Ba2LaTaO6 [R-3], -1.5% biaxial strain in the (11-20) plane, other dimensions held; hybrid DFT (HSE06) (remark: doubtful: the cells may differ in a second way, such as a distortion that only some of them made, so their differences needn't come from the stated change); calculated bandgap: 5.2 eV
C4 Sn1 Ta3 [Pm, no. 6]; DFT (LDA); calculated bandgap: 0.0 eV
C1 O1 Se1 [R3m, no. 160]; DD-r²SCANH; calculated bandgap: 7.4 eV
trigonal Se; HSE06+D3 (remark: doubtful: two programs disagree under rev-vdW-DF2); calculated bandgap: 2.1 eV [observed: band gap 1.8 eV (0 K)]
Cd1 Se2 Sn2 Te1 [Fmmm, no. 69]; DFT-PBEsol; calculated bandgap: 0.0 eV
Bi2 O4 Sr1 [C2/m, no. 12], at p = 1 GPa; HSE06+D3(BJ); calculated bandgap: 3.6 eV
Al1 S2 [P-1, no. 2], with the lattice vectors of GaS2; HSE06+D3; calculated bandgap: 2.5 eV
C20H16Br2 [P-1], -0.75% biaxial strain in the (001) plane; rVV10; calculated bandgap: 2.8 eV
Co2 Nb1 [P63/mmc, no. 194], under biaxial strain of -1.6% in the (0001) plane; DFT-PBEsol; calculated bandgap: 0.0 eV [observed: unstrained Co2 Nb1 (MgCu2 type, Fd-3m): band gap 0 eV (a metal, no gap)]
Pt4 Y5 [C2/m, no. 12]; DFT-PBEsol; calculated bandgap: 0.0 eV
Ge2 Ru1 Tl3 Y3 [P-62m, no. 189]; hybrid DFT (HSE06); calculated bandgap: 0.0 eV
C4H8N2O2Se [P-1, no. 2]; GW (G0W0@r²SCAN); calculated bandgap: 5.0 eV
PtTe [P63/mmc], on the lattice of MgTe; DFT (r2SCAN); calculated bandgap: 0.0 eV [observed: unstrained PtTe (orthorhombic): band gap 0 eV (a metal, no gap)]
F2 Ge1 H2 [C2/m, no. 12]; r²SCANh+SOC; calculated bandgap: 3.5 eV
Cu1 I6 Na1 [P-1, no. 2]; hybrid DFT (HSE06); calculated bandgap: 0.9 eV
Co1 Pt2 [Immm, no. 71], 90° spin spiral; AM05; calculated bandgap: 0.0 eV